Compound	Case	Method	Remark	Change in electronic energy from doublet to quartet [eV]
gaseous Zr(NEt2)	name: (diethylamido)zirconium	r²SCAN-D4//ωB97X-D3(BJ)	a ground state's spin is unsure	-0.11
gaseous RhCl2(NH2)⁻	doublet, anion of: amidodichlororhodium	ωB97M-V//ωB97X-D3(BJ)	-	0.53
gaseous RhO3	name: rhodium trioxide	ωB97M-V//ωB97X-D3(BJ)	spin-contaminated	0.53
gaseous IrOCl⁺	doublet, cation of: chlorooxoiridium	r²SCAN-D4//ωB97X-D3(BJ)	-	0.22
gaseous Ti(NH2)2⁻	doublet, anion of: diamidotitanium	PBE0-D3(BJ)//ωB97X-D3(BJ)	-	0.33
gaseous RhI3⁺	doublet, rearranged, cation of: rhodium triiodide	ωB97M-V//ωB97X-D3(BJ)	a ground state's spin is unsure	0.14
gaseous IrF2(OH)⁺	doublet, cation of: difluoro(hydroxo)iridium	B2GP-PLYP-D3(BJ)//ωB97X-D3(BJ)	-	0.37
gaseous Ta(NEt2)3⁻	doublet, anion of: tris(diethylamido)tantalum	r²SCAN-D4//ωB97X-D3(BJ)	more diffuse functions might bind the anion more; the ion is at best metastable	0.25
gaseous OsS2⁻	doublet, anion of: osmium disulfide	r²SCAN-D4//ωB97X-D3(BJ)	-	0.23
gaseous NiCl(NH2)⁺	doublet, cation of: amidochloronickel	r²SCAN-D4//ωB97X-D3(BJ)	a ground state's spin is unsure	0.00
gaseous NiCl2(py)⁺	doublet, cation of: dichloro(pyridine)nickel	B2GP-PLYP-D3(BJ)//ωB97X-D3(BJ)	a ground state's spin is unsure	0.11
gaseous Ru(CO)(PH3)⁺	doublet, cation of: carbonyl(phosphine)ruthenium	r²SCAN-D4//ωB97X-D3(BJ)	-	0.48
gaseous IrF2(NH2)⁺	doublet, cation of: amidodifluoroiridium	B2GP-PLYP-D3(BJ)//ωB97X-D3(BJ)	spin-contaminated	0.65
gaseous Fe(CO)2⁻	doublet, anion of: dicarbonyliron	PBE0-D3(BJ)//ωB97X-D3(BJ)	the quartet is spin-contaminated, so the true gap may differ much; a ground state's spin is unsure	0.05
gaseous Ru(EtCp)Me⁻	doublet, anion of: (ethylcyclopentadienyl)(methyl)ruthenium	ωB97M-V//ωB97X-D3(BJ)	a ground state's spin is unsure	0.14
gaseous Co(allyl)⁺	doublet, cation of: (allyl)cobalt	ωB97M-V//ωB97X-D3(BJ)	spin-contaminated	0.29
gaseous Ti(OEt)2⁻	doublet, anion of: diethoxotitanium	PBE0-D3(BJ)//ωB97X-D3(BJ)	-	0.38
gaseous Ru(O)H2⁻	doublet, anion of: dihydridooxoruthenium	B2GP-PLYP-D3(BJ)//ωB97X-D3(BJ)	-	0.46
gaseous CrCl4⁺	doublet, cation of: chromium tetrachloride	B2GP-PLYP-D3(BJ)//ωB97X-D3(BJ)	spin-contaminated	1.50
gaseous W(OMe)4⁻	doublet, anion of: tetramethoxotungsten	r²SCAN-D4//ωB97X-D3(BJ)	-	0.37
gaseous RhCl4	name: rhodium tetrachloride	r²SCAN-D4//ωB97X-D3(BJ)	-	0.01
gaseous Ir(O)H⁻	doublet, anion of: hydridooxoiridium	ωB97M-V//ωB97X-D3(BJ)	-	0.38
gaseous RuO(OH)2⁺	doublet, cation of: dihydroxooxoruthenium	r²SCAN-D4//ωB97X-D3(BJ)	-	0.15
gaseous RhOBr2	name: dibromooxorhodium	r²SCAN-D4//ωB97X-D3(BJ)	-	0.45